DFT results

At the r2SCAN+rVV10 level, the neutral point defect Pt_Hf (site 2 of 2) in Hf-Pt-Ni compound Hf2Pt3Ni3 (No. 194) (48-atom cell) shows a density of states within about 0.4 eV of the Fermi level of 0.689 states/eV per atom.
At the DFT-PBEsol level, the Pt-Pd-Sn compound Pt2Pd8Sn (No. 12) shows a density of states within about 0.4 eV of the Fermi level of 1.167 states/eV per atom, a shear modulus (Hill average) of 58.71 GPa, a Young's modulus (Hill average) of 161.2 GPa, a Poisson's ratio (Hill average) of 0.372, a longitudinal speed of sound in a polycrystal of 4.593 km/s and a transverse speed of sound in a polycrystal of 2.070 km/s.
At the MVS level, In2VO5 (Cmcm) shows a density of states within about 0.4 eV of the Fermi level of 0.308 states/eV per atom, a spin polarisation near the Fermi level of 99.90 % and a largest spin moment on one atom of 0.986 μB.
According to DFT-r2SCAN, ZnGeTe (No. 156) has a density of states within about 0.4 eV of the Fermi level of 0.358 states/eV per atom.
At the r2SCAN+rVV10 level, a neutral B vacancy in YPdBC (P4/nmm) (32-atom cell) shows a density of states within about 0.4 eV of the Fermi level of 0.186 states/eV per atom.
According to DFT-PBEsol, titanium vanadium oxide (Ti2VO6) (No. 58) has a density of states within about 0.4 eV of the Fermi level of 0.383 states/eV per atom, a spin polarisation near the Fermi level of 81.51 % and a largest spin moment on one atom of 0.703 μB.
At the HSE12 level, iridium platinum germanide (IrPtGe2) (No. 11) shows a density of states within about 0.4 eV of the Fermi level of 0.124 states/eV per atom.
At the MS-PBEl level, the point defect Ge_Cu in B2 CuPd (No. 221) (1 in 16) shows a density of states within about 0.4 eV of the Fermi level of 0.690 states/eV per atom.